Computed values

rutile tin(IV) oxide in #136, Cu at an interstitial site (Cu_i), charge state +2, 1 unpaired electron / GGA-PBEsol / on-site force constant of Cu along the softest direction: 4.4 eV/Å² / on-site force constant of Cu along the intermediate principal axis: 10.4 eV/Å² / on-site force constant of Cu along the stiffest direction: 33.1 eV/Å²